Computed values

| Formula | Case | Theory | Remark | Result |
|---|---|---|---|---|
| Y- and Cl-doped o-ZrO2 (Pca2₁), Y on 3.12% of cation sites and Cl on 1.56% of anion sites | fully relaxed, one Zr31YO63Cl special quasirandom structure (SQS), single-domain, x_1 along the long axis and x_3 along P, with P referenced to fluorite | LDA | not checked against measurements | piezoelectric constant e33 -1.80 C/m2; piezoelectric constant e31 -1.25 C/m2; piezoelectric constant e32 -1.71 C/m2; piezoelectric constant e15 -0.20 C/m2; piezoelectric constant e24 0.72 C/m2 |
| wurtzite ZnO with Li on 8.33% of the cation sites and Y on 8.33% of the cation sites | stress-free, one quasi-random Zn40Li4Y4O48 cell, single domain | r²SCAN+rVV10 | not checked against measurements | piezoelectric constant e33 1.69 C/m2; piezoelectric constant e31 -0.77 C/m2; piezoelectric constant e15 -0.55 C/m2; clamped-film piezoelectric coefficient e31,f -1.84 C/m2 |